| Formula | Symmetry | Case | Functional | Remark | Result |
|---|---|---|---|---|---|
| ZnInGaO4 | R3m | vacancy on O's site, ordered model, (3 Ga + 1 Zn)-coordinated O site, charge +2 | DFT-PBEsol | its small supercell probably lowers the symmetry; a lower structure may have been missed; this charge state may not be the stable one | distance of the 3 nearest-neighbour Ga atoms from the vacant lattice site 2.14 Å; distance from the vacancy to the nearest O atom 2.55 Å; d(vacancy–O) for the 2nd–3rd nearest O 2.58 Å; distance from the vacancy to the nearest Zn atom 2.59 Å; distance from the vacancy to the 4th to 5th nearest O atoms 2.59 Å |
| α-Ga2O3 | R-3c | oxygen monovacancy (V_O), zero net charge | DFT-PBEsol | a lower structure may have been missed; this charge state may not be the stable one | distance from the vacancy to the nearest Ga atom 1.62 Å; d(vacancy–Ga) for the 2nd nearest Ga 1.67 Å; distance of the 3rd through 4th nearest gallium atoms from the vacant lattice site 2.19 Å |